Simulation summary

Si (Fd3̄m, No. 227) (fully relaxed (111)[11̄0] shear deformation) was studied in r2SCAN, where its elastic strain energy per atom at a shear strain of 1.4% equals 0.7 meV atom⁻¹, its elastic strain energy per atom at a shear strain of 3.5% equals 4.7 meV atom⁻¹, its elastic strain energy per atom at a shear strain of 7% equals 18.5 meV atom⁻¹, its elastic strain energy per atom at a shear strain of 10.5% equals 41.2 meV atom⁻¹, its elastic strain energy per atom at a shear strain of 14% equals 71.5 meV atom⁻¹ and its elastic strain energy per atom at a shear strain of 17.5% equals 107.8 meV atom⁻¹.
gaseous Ru(NMe2)2 (name: bis(dimethylamido)ruthenium) was studied in ωB97M-V//ωB97X-D3(BJ) (remark: a ground state's spin is unsure), where its anion relaxation energy (E_relaxed − E_neutral geometry) equals -0.24 eV.
Within PBEsol + Boltzmann transport with a constant mean free path, Al12 W1 (Im3̄, No. 204) (relaxed using the r2SCAN functional) (remark: the same calculation in r2SCAN missed its lab check) is found to have a low-field ordinary Hall constant at 295 K (positive if hole-like) of -5.30 ×10⁻¹⁰ m³/C.
Within HSE06, Dy-doped wurtzite AlN with Dy on 4.17% of cation sites (fully relaxed, single Al₄₆Dy₂N₄₈ SQS, single domain) (remark: not checked against measurements) is found to have an elastic constant C11 of 381 GPa, an elastic constant C12 of 139 GPa, an elastic constant C13 of 114 GPa, an elastic constant C33 of 354 GPa and an elastic constant C44 of 114 GPa.
Within r2SCAN, an O atom (bonded to 3 Ga; 2.91 Å from the defect) at an O vacancy (charge +2; the missing O was bonded to 3 Ga; nearest metals Ga at 1.8 Å, Ga at 2.2 Å, Ga at 2.4 Å, Ga at 2.4 Å and Ga at 3.2 Å) in a-Ga₂O₃ (remark: such values missed their lab check; a learned potential made the glass; includes a lasting rearrangement of the glass) is found to have a ¹⁷O NMR quadrupolar coupling parameter C_Q of 5.49 MHz and a quadrupolar asymmetry parameter ηQ of 0.14.
Within r2SCAN with HSE06 band edges, a Ba_Si center in zincblende Ge₀.₅Si₀.₅ (remark: not converged with the cell's size) is found to have an E_ZPL (hole capture, initial charge -1) of 0.75 eV.
Within scalar-relativistic MP2, a free pair of neutral selenium and molybdenum atoms (lowest-energy state found, with respect to the isolated atoms) (remark: not checked against measurements) is found to have an interaction energy ΔE_int at 1.8 Å of 0.617 eV, an interaction energy ΔE_int at 2 Å of -2.167 eV and an interaction energy ΔE_int at 2.2 Å of -2.695 eV.
Within r2SCAN+rVV10, substitutional Mg on the Al site at the 180° domain wall lying in the (101̄0) plane of wurtzite AlN (IDB* (zigzag) domain wall, total defect charge q = -1, one per 93 Å² of wall area, no bowing or kinks during wall motion) (remark: not checked against measurements; uncorrected for its images' field, which can attract the wall) is found to have a domain-wall step barrier through the defect, easier direction of 3.008 eV, an energy barrier for the domain wall to step through the defect in the harder direction of 3.215 eV, a ΔE_barrier for the DW to pass the defect, overall, easier direction of 3.215 eV and an overall activation energy for the domain wall to cross the defect, harder direction of 3.253 eV.
polar orthorhombic (Pca21) HfO2 with Ti on 6.25% of the cation sites ((111) film at +2% biaxial strain, one quasi-random Hf30Ti2O64 cell, uniform polarization reversal with the polar and spacer layers swapping roles) was studied in LDA (remark: the same calculation in r2SCAN+rVV10 missed its lab check; real films switch at far lower fields), where its homogeneous-switching coercive field from the path's steepest slope, forward equals 14.9 MV/cm and its theoretical intrinsic coercivity from the steepest slope of the polarization-reversal path, backward equals 14.9 MV/cm.
Within r2SCAN ΔSCF on r2SCAN+rVV10 geometries, an I atom (in HfI3; bonded to Hf, and to Hf of the surface; one of 2 alike) of reacted HfI4 (split into HfI3 (on Hf and O) and I (on Hf)) on hydroxylated monoclinic HfO2(-111), with 2.3 terminal OH and 2.3 bridging OH per nm² (coverage 0.76 per nm²) (remark: its lab check passed, but had no case like this; other products may be lower) is found to have an I 3d5/2 BE (vs. E_vac of the adsorbate-free surface, one-point calibration to experiment) of 624.44 eV.
an atomic C adlayer on the Mo/Si-terminated (110) surface of tetragonal MoSi₂ (lateral cell area: 1.25 nm²) was studied in rev-vdW-DF2 (remark: not checked against measurements; lies above a mixture of thinner and denser layers in rev-vdW-DF2), where its E_f per adsorbate at 4.8 nm⁻² (average, referenced to CH₄(g) and H₂(g)) equals 1.99 eV.
Within harmonic transition-state theory on optB88-vdW//rev-vdW-DF2, the decomposition of surface-bound CH₃NCH to surface-bound CH₃N and CH on silicon-terminated C54-TiSi₂(111) (remark: the same calculation in rev-vdW-DF2 missed its lab check on barriers; the surface itself rearranges) is found to have a log10 k_fwd (s⁻¹) at 200 °C of 4.6, a log10 k_fwd (s⁻¹) at 300 °C of 6.3, a log10 k_fwd (s⁻¹) at 400 °C of 7.4 and a log₁₀(k_−1/s⁻¹), reverse step, per site with θ = 1 for each reacting adsorbate, T = 300 °C of 1.9.
the gas-phase dissociation SiMe(OH)2⁻ → SiMe(OH)⁻ + OH was studied in ωB97M-V//ωB97X-D3(BJ) (remark: not checked against measurements), where its ΔE of dissociation at 0 K equals 4.98 eV.
Within transition-state theory on HSE06-D3(BJ)//r2SCAN+rVV10, the reaction RuO4 → RuO4* (in which the surface's Si-N bond parts) at a full inhibitor layer of acetylacetone (enol) (bound by Hacac + NH2* → C5H7O2* + NH3; 3.4 per nm²), less one molecule per cell, on a-Si₃N₄ with 4.3 NH₂/nm² and 4.3 NH/nm² (in-plane cell area 1.16 nm², pressure of the gas 10 Pa) (remark: not checked against measurements; from a constrained structure, not a true saddle; its edge-sharing tetrahedra may be unusually reactive; one patch of a glass that a learned potential made; other bonds change too; the final products' energy is unknown; the slab has a lower form; with estimated vibrations) is found to have a log10 of the net rate per site in s⁻¹ at 150 °C, ignoring competing reactions of -32.3, a log10 of the net rate per site in s⁻¹ at 250 °C, ignoring competing reactions of -25.9 and a log10 of the net rate per site in s⁻¹ at 350 °C, ignoring competing reactions of -21.6.
Within RPBE//PBE0-D3(BJ), the gas-phase reaction Al(MeCp)(CH3)2 → AlH(CH3)2 + cyclo[C(CH2)CHCHCHCH] (remark: the same calculation in ωB97M-V missed its lab check on main-group barriers; a bond opens before this saddle, over an unknown barrier) is found to have an activation enthalpy at 298 K (one step) of 153.5 kJ/mol.
an MFM capacitor at 0 V (ferroelectric: tetragonal P4mm PbTiO₃ (001), both electrodes: Pd (001)) (17 cation planes thick, ending in TiO2, fcc Pd strained to fit the film, abrupt single-domain model) was studied in RPBE on r2SCAN+rVV10 geometries (remark: the same calculation in r2SCAN+rVV10 missed its lab check; carriers spilled into the film in r2SCAN+rVV10, so barriers and fields reflect a pinned band edge, not the interface; includes any change in the interface's bonding), where its electron barrier change ΔΦn upon polarization switching (away from the electrode minus toward it) equals 1.03 eV.
The (3 1̄ 1) free surface of Al1 Ru1 (Pm3̄m, No. 221) (unreconstructed, vicinal to Al-ended (100), third lowest-energy edge termination in PBEsol at midway chemical potentials, whose least coordinated atom is Al with 7 neighbours, with 1 fewer Al atom per period than the crystal and its terraces would have) was studied in PBEsol (remark: not checked against measurements), where its workfunction equals 4.3 eV.
An Al atom (bonded to 3 Cl, and to O of the surface) of intact adsorbed AlCl3 on α-quartz SiO2(0001) with 9.7 geminal silanols per nm² (coverage 0.70 per nm²) was studied in PBEsol ΔSCF on r2SCAN+rVV10 geometries (remark: its lab check passed, but had no case like this; its calibration, in a metal, may not carry over), where its Al 2p3/2 BE (vs. E_vac of the adsorbate-free surface, one-point calibration to experiment) equals 80.57 eV.
V_Ru at the 1/3⟨11-20⟩(0001) edge dislocation in Ru (P6₃/mmc, No. 194) (Burgers vector b = 1/3⟨11-20⟩, dislocation line ∥ ⟨1-100⟩, glide plane (0001), defect spacing along the line 9.3 Å) was studied in r2SCAN on PBEsol geometries (remark: this method missed its lab check in other metals), where its Eb to the dislocation, positive if attractive equals 2.06 eV.
a free-standing (100) slab of polar orthorhombic (Pca21) ZrO₂ with 6 cation layers (polar along c, each face carrying 1 NH in place of 1 O per 26 Å²) was studied in HSE06 on r2SCAN+rVV10 geometries (remark: this method missed its lab check; sensitive to the arrangement of H; the k-mesh can miss a band edge), where its ionization energy from the bulk VBM averaged over both surfaces equals 7.52 eV.
Within LAK on r2SCAN geometries, an O atom (bonded to 1 In, 2 Ga and 1 Zn at 1.88 to 2.18 Å) in amorphous InGaZnO4 (defect-free, quenched sample 7) (remark: such values missed their lab check; a learned potential made the glass) is found to have a ¹⁷O NMR quadrupolar coupling parameter C_Q of -3.01 MHz.
SiGe (F-43m) with In on 6.25% of the Si sites (1.5×10²¹ cm⁻³) (ordered alloy, periodic array of neutral dopants, at the undoped r2SCAN lattice, no spin-orbit coupling) was studied in HSE06 on r2SCAN geometries (remark: not checked against measurements), where its ratio of free-hole concentration to dopant concentration equals 1 and its computed Eg (undoped host) equals 1.091 eV.
Within PBEsol on r2SCAN+rVV10 geometries, the perovskite compound LaScO₃ (epitaxial (110) film, in-plane biaxial strain of +2%, orthorhombic Pnma, pseudocubic cell with a ≤ b) (remark: not checked against measurements) is found to have a mean Z*aa(O) of -2.80 e, an average Z*bb(O) of -2.80 e and a ⟨Z*cc⟩ of O of -2.65 e.
Within rev-vdW-DF2, the reaction SiClI* → SiI* + Cl* on Si-terminated TiSi(210) (axes b < c < a) (remark: this method missed its lab check) is found to have an activation energy (Ea) relative to the adsorbed reactant state of 0.20 eV.
electron-impact ion-pair formation from gas-phase TiCl₄(OH₂) giving TiCl₃(OH₂)⁺ and Cl⁻ was studied in B2GP-PLYP-D3(BJ)//ωB97X-D3(BJ) (remark: not checked against measurements), where its minimum energy thermochemically required for the reaction at 0 K equals 7.27 eV.
D513 Ni2Al3(11-20) with one adsorbed C atom per cell (slab supercell with a 135 Å² surface area per side) was studied in PBEsol + Boltzmann transport (remark: the same calculation in r2SCAN missed its lab check on pure metals), where its diffusivity of surface scattering, 1 - p (0 if perfectly specular) equals 0.531, its thickness-normalized surface resistivity contribution, Δρ·t per surface, thick film, current-direction average equals 14.77 μΩ cm nm, its dρ/d(1/t) per surface in the thick-film limit, J ∥ [0001] equals 16.43 μΩ cm nm, its dρ/d(1/t) per surface in the thick-film limit, J ∥ [11̄00] equals 13.11 μΩ cm nm, its diffuse scattering cross section per defect equals 56.9 Å² and its increase in ρt over the clean surface, normalized to 1 defect per nm² equals 15.82 μΩ cm nm.
Within RPBE//rev-vdW-DF2, Al adatom on Rh(111) already carrying 9.9 AlCl species/nm² (lateral cell area: 1.01 nm²) (remark: the same calculation in rev-vdW-DF2 missed its lab check on clean surfaces; the layer rearranges into a higher form than its reference, and a lower one may exist) is found to have a formation energy referenced to solid Al of -0.42 eV and a change in adsorption energy relative to the clean surface (positive = weaker binding) of 0.33 eV.
A Hf atom (bonded to 8 O at 2.07 to 2.44 Å; 1.1 Å into the orthorhombic HfO2 from the interface) in a stack of orthorhombic HfO2(100) on amorphous SiO2 was studied in HSE06 ΔSCF (remark: atoms' shifts narrowly missed their lab check; one small model of the interface; the frozen core made Hf's shifts 21% too large in test molecules), where its Hf 4f binding energy shift with respect to the average peak position within the orthorhombic HfO₂ equals 0.43 eV.
Within HSE06, a substitutional chlorine impurity (Cl_O) in amorphous In-Ga-Zn-O of composition In:Ga:Zn = 3:2:1 (O site originally coordinated by Ga (1.84 Å) and two In (2.08, 2.11 Å), EF at the CBM, referenced to ½Cl₂ and ½O₂) (remark: a learned potential made the glass; not checked against measurements; one site in one model; the ion has left its site, so it's more like an interstitial near a neutral vacancy) is found to have a defect formation energy, q = -1 of 4.11 eV.
aqueous-phase scission of the silicon–tin bond in SiF₃-SnH₃ (a molecular model for SiGeSn) by the F⁻ ion (extra explicit waters: 3, etchant: 1 M, mechanism: associative, path: alternative to the lowest found) was studied in ωB97M-V/C-PCM//B3LYP-D4 (remark: this method missed its lab check; rough, as a constrained structure stands in for a saddle), where its Δ‡G at 25 °C (greatest increase from the reactants or any preceding local minimum) equals 30.0 kJ/mol.
The reaction Ni(acac)* + F* + Sn(acac)2(g) → Ni(acac)2* + SnF(acac)(g) at a top Ni atom (originally bonded to 5 F) on NiF2(110) (1.20 nm² cell) was studied in ωB97M-V//r2SCAN+rVV10 (remark: not checked against measurements; crowded by its periodic images), where its energy change on ligand uptake equals 0.05 eV.
Within scalar-relativistic MP2, a free pair of neutral titanium and platinum atoms (lowest-energy state found, with respect to the isolated atoms) (remark: not checked against measurements) is found to have an interaction energy ΔE_int at 0.35 Å of 6434.5 eV, an interaction energy ΔE_int at 0.4 Å of 4400.0 eV, an interaction energy ΔE_int at 0.45 Å of 3087.5 eV, an interaction energy ΔE_int at 0.5 Å of 2227.8 eV, an interaction energy ΔE_int at 0.6 Å of 1231.4 eV and an interaction energy ΔE_int at 0.7 Å of 693.9 eV.